O vacancy in amorphous In–Ga–Zn–O with a cation ratio In:Ga:Zn of 2:1:1, 171-atom sample no. 4, Fermi level at the conduction band minimum, against ½O2
functional: HSE
remark: a learned potential made the glass; not checked against measurements; the highest saddle's energy is only estimated; corrected for the glass's own relaxation
E_f + Em (lowest formation energy, long-range migration barrier), q = +2: 2.84 eV

O vacancy in amorphous In–Ga–Zn–O with a cation ratio In:Ga:Zn of 3:2:1, 174-atom sample no. 7, Fermi level at the conduction band minimum, against ½O2
functional: r²SCAN
remark: a learned potential made the glass; not checked against measurements
E_f + Em (lowest formation energy, long-range migration barrier), q = +2: 3.16 eV

V_O in a-In-Zn-O (In:Zn = 1:5), mean over samples, Fermi level at the conduction band minimum, against ½O2
functional: r²SCAN
remark: a learned potential made the glass; not checked against measurements
E_f + Em (lowest formation energy, long-range migration barrier), q = +2: 2.86 eV

O vacancy in amorphous In–Ga–Zn–O with a cation ratio In:Ga:Zn of 5:1:6, 162-atom sample no. 5, Fermi level at the conduction band minimum, against ½O2
functional: r²SCAN
remark: a learned potential made the glass; not checked against measurements
E_f + Em (lowest formation energy, long-range migration barrier), q = +2: 2.91 eV

O vacancy in amorphous In–Ga–Zn–O with a cation ratio In:Ga:Zn of 1:1:2, mean over samples, Fermi level at the conduction band minimum, against ½O2
functional: DD-PBE0
remark: a learned potential made the glass; not checked against measurements
E_f + Em (lowest formation energy, long-range migration barrier), q = +2: 4.63 eV

V_O in low-density a-InGaZnO4 (5.24 g/cm³), mean over samples, Fermi level at the conduction band minimum, against ½O2
functional: r²SCAN
remark: a learned potential made the glass; not checked against measurements
E_f + Em (lowest formation energy, long-range migration barrier), q = +2: 3.78 eV

V_O in a-In-Zn-O (In:Zn = 1:2), 156-atom sample no. 5, Fermi level at the conduction band minimum, against ½O2
functional: HSE06 (relaxed in HSE06)
remark: a learned potential made the glass; not checked against measurements; the highest saddle's energy is only estimated
E_f + Em (lowest formation energy, long-range migration barrier), q = +2: 3.12 eV

hydrogen interstitial (H_i) in amorphous In2O3, 180-atom sample no. 3, Fermi level at the conduction band minimum, against ½H2
functional: HISS
remark: a learned potential made the glass; the activation energy is too high, to judge by measurements; the highest saddle's energy is only estimated
E_f + Em (lowest formation energy, long-range migration barrier), q = +1: -0.01 eV

H interstitial in an amorphous In-Zn mixed oxide (In:Zn = 1:1 by moles of metal), 162-atom sample no. 2, Fermi level at the conduction band minimum, against ½H2
functional: r²SCAN
remark: a learned potential made the glass; the activation energy is too high, to judge by measurements
E_f + Em (lowest formation energy, long-range migration barrier), q = +1: -0.32 eV

H interstitial in an amorphous In-Ga mixed oxide (In:Ga = 1:2 by moles of metal), 180-atom sample no. 6, Fermi level at the conduction band minimum, against ½H2
functional: HISS
remark: a learned potential made the glass; the activation energy is too high, to judge by measurements
E_f + Em (lowest formation energy, long-range migration barrier), q = +1: 0.83 eV

H_i defect in amorphous In-Ga-Zn oxide, cation ratio In:Ga:Zn = 1:2:1, 171-atom sample no. 5, Fermi level at the conduction band minimum, against ½H2
functional: r²SCAN
remark: a learned potential made the glass; the activation energy is too high, to judge by measurements
E_f + Em (lowest formation energy, long-range migration barrier), q = +1: 0.33 eV

hydrogen interstitial (H_i) in amorphous Ga2O3, 180-atom sample no. 5, Fermi level at the conduction band minimum, against ½H2
functional: r²SCAN
remark: a learned potential made the glass; the activation energy is too high, to judge by measurements
E_f + Em (lowest formation energy, long-range migration barrier), q = +1: 0.97 eV

interstitial H in amorphous In-Ga oxide (In:Ga = 3:1), mean over samples, Fermi level at the conduction band minimum, against ½H2
functional: DD-PBE0
remark: a learned potential made the glass; the activation energy is too high, to judge by measurements
E_f + Em (lowest formation energy, long-range migration barrier), q = +1: 0.28 eV

an O vacancy in amorphous In-Ga-Zn oxide (In:Ga:Zn = 4:2:3), 168-atom sample no. 6, Fermi level at the conduction band minimum, against ½O2
functional: HSE06 (relaxed in HSE06)
remark: a learned potential made the glass; not checked against measurements; corrected for the glass's own relaxation
E_f + Em (lowest formation energy, long-range migration barrier), q = +2: 3.31 eV

V_O in a-In-Zn-O (In:Zn = 1:3), 153-atom sample no. 3, Fermi level at the conduction band minimum, against ½O2
functional: DD-PBE0
remark: a learned potential made the glass; not checked against measurements; the highest saddle's energy is only estimated
E_f + Em (lowest formation energy, long-range migration barrier), q = +2: 3.94 eV

H_i defect in amorphous In-Ga-Zn oxide, cation ratio In:Ga:Zn = 4:1:1, 174-atom sample no. 3, Fermi level at the conduction band minimum, against ½H2
functional: HSE06 (relaxed in HSE06)
remark: a learned potential made the glass; the activation energy is too high, to judge by measurements
E_f + Em (lowest formation energy, long-range migration barrier), q = +1: 0.09 eV

H_i defect in amorphous In-Ga-Zn oxide, cation ratio In:Ga:Zn = 2:2:1, 168-atom sample no. 6, Fermi level at the conduction band minimum, against ½H2
functional: r²SCAN
remark: a learned potential made the glass; the activation energy is too high, to judge by measurements; corrected for the glass's own relaxation
E_f + Em (lowest formation energy, long-range migration barrier), q = +1: -0.04 eV

V_O in a-Ga-Zn-O (Ga:Zn = 1:5), 150-atom sample no. 5, Fermi level at the conduction band minimum, against ½O2
functional: DD-PBE0
remark: a learned potential made the glass; not checked against measurements
E_f + Em (lowest formation energy, long-range migration barrier), q = +2: 5.60 eV

H_i defect in amorphous In-Ga-Zn oxide, cation ratio In:Ga:Zn = 3:1:2, 168-atom sample no. 1, Fermi level at the conduction band minimum, against ½H2
functional: HSE06 (relaxed in HSE06)
remark: a learned potential made the glass; the activation energy is too high, to judge by measurements
E_f + Em (lowest formation energy, long-range migration barrier), q = +1: -0.23 eV

an O vacancy in amorphous In-Ga-Zn oxide (In:Ga:Zn = 1:3:2), mean over samples, Fermi level at the conduction band minimum, against ½O2
functional: HSE06 (relaxed in HSE06)
remark: a learned potential made the glass; not checked against measurements
E_f + Em (lowest formation energy, long-range migration barrier), q = +2: 4.48 eV

interstitial H in amorphous In-Zn oxide (In:Zn = 2:1), 168-atom sample no. 1, Fermi level at the conduction band minimum, against ½H2
functional: HSE
remark: a learned potential made the glass; the activation energy is too high, to judge by measurements
E_f + Em (lowest formation energy, long-range migration barrier), q = +1: -0.14 eV

an O vacancy in amorphous In-Ga oxide (In:Ga = 1:5), 180-atom sample no. 2, Fermi level at the conduction band minimum, against ½O2
functional: HSE06 (relaxed in HSE06)
remark: a learned potential made the glass; not checked against measurements
E_f + Em (lowest formation energy, long-range migration barrier), q = +2: 4.51 eV

O vacancy in amorphous In–Ga–Zn–O with a cation ratio In:Ga:Zn of 2:1:3, mean over samples, Fermi level at the conduction band minimum, against ½O2
functional: HISS
remark: a learned potential made the glass; not checked against measurements
E_f + Em (lowest formation energy, long-range migration barrier), q = +2: 4.00 eV

H_i defect in amorphous In-Ga-Zn oxide, cation ratio In:Ga:Zn = 3:1:1, 168-atom sample no. 7, Fermi level at the conduction band minimum, against ½H2
functional: HISS
remark: a learned potential made the glass; the activation energy is too high, to judge by measurements
E_f + Em (lowest formation energy, long-range migration barrier), q = +1: 0.15 eV

O vacancy in amorphous In–Ga–Zn–O with a cation ratio In:Ga:Zn of 1:4:1, 174-atom sample no. 4, Fermi level at the conduction band minimum, against ½O2
functional: r²SCAN
remark: a learned potential made the glass; not checked against measurements
E_f + Em (lowest formation energy, long-range migration barrier), q = +2: 3.68 eV

O vacancy in amorphous In–Ga–Zn–O with a cation ratio In:Ga:Zn of 2:1:2, 161-atom sample no. 6, Fermi level at the conduction band minimum, against ½O2
functional: HSE
remark: a learned potential made the glass; not checked against measurements; the highest saddle's energy is only estimated; corrected for the glass's own relaxation
E_f + Em (lowest formation energy, long-range migration barrier), q = +2: 3.28 eV

H interstitial in an amorphous Ga-Zn mixed oxide (Ga:Zn = 1:1 by moles of metal), mean over samples, Fermi level at the conduction band minimum, against ½H2
functional: HISS
remark: a learned potential made the glass; the activation energy is too high, to judge by measurements
E_f + Em (lowest formation energy, long-range migration barrier), q = +1: 1.30 eV